Q: What does HSE12s give for intermetallic Pd2CoCuIn8 (I4/mmm) (remark: doubtful)?
A: The energy of mixing from PdCoIn4 and PdCuIn4 in the P4/mmm structure is -10.71 meV/atom.